single interstitial Be atom in a-Ru72B28, relaxed from the largest voids, mean over sites
functional: r2SCAN
remark: a learned potential made the glass
atomic magnetic moment of Be at the saddle of the minimum-barrier hop: 0 μB
dNN(Be) at the saddle point of the lowest-barrier hop: 2.05 Å

single interstitial Be atom in a-WSi2, relaxed from the largest voids, mean over sites
functional: r2SCAN
remark: a learned potential made the glass
atomic magnetic moment of Be at the saddle of the minimum-barrier hop: 0 μB
dNN(Be) at the saddle point of the lowest-barrier hop: 2.22 Å

Be on W's site in amorphous W4N, mean over sites
functional: r2SCAN
remark: a learned potential made the glass
on-site magnetic moment of Be: 0 μB
nearest-neighbour distance from Be: 2.12 Å

NiAl [Pm-3m], Be migration by the vacancy mechanism, on Ni's site, paired with a vacancy of Ni
functional: r2SCAN
μ(Be) at the transition state: 0 μB
saddle-point relaxation volume: 3.2 Å3
minimum Be-Ni distance at the transition state: 1.98 Å
minimum Be-Al distance at the transition state: 2.41 Å